Simulation summary

K5TlBr6 (C2/m) by r2SCAN+rVV10 => hull distance 5 meV/atom, cohesive energy 3.12 eV/atom, crystal density 3.46 g/cm³, SOC-corrected formation energy -1.787 eV/atom